Calculated properties

Task: estimate the r²SCAN+rVV10 result for C6H5FN2O2 [P2_1/c].
Answer: theoretical band gap 2.69 eV

Task: estimate the DFT (r2SCAN) result for NiRh4Pt3 [I4/mmm].
Answer: cell volume per atom 14.1 A^3/atom